Calculated properties

clean (1̄11) face of ZrO₂ in the monoclinic phase, surface Zr atom (bonded to 5 O, and to O of the adsorbate; 1.0 Å below the adsorbate-free surface's top heavy atom) beside reacted tBuOH (split into C4H9O (on Zr) and H (on O)), θ = 0.75 nm⁻² by r2SCAN ΔSCF on r2SCAN+rVV10 geometries (remark: its lab check passed, but had no case like this; its calibration, in a metal, may not carry over; other products may be lower; less sure for a transition metal in a compound) → core-level Zr 3d5/2 binding energy (from the vacuum level of the adsorbate-free surface, calibrated to one measured line) 186.59 eV